Computed values

[HSE06] Fe2Pt3Ni in P4/mmm: near-Fermi-level density of states (DOS, window half-width ≈ 0.2 eV) = 0.406 states/eV per atom, spin polarization near the Fermi level = -47.75 %, maximum site-projected spin moment = 3.457 μB